tetragonal O$_{6}$Sr$_{2}$TiZr [P4mm, tetragonal] was studied in LDA+U, where its calculated band gap equals 2.80 eV.

Within GGA-PBE, the (110) surface of V2CB [P4/mmm] (6.3 Å film) is found to have a calculated band gap of 0.00 eV.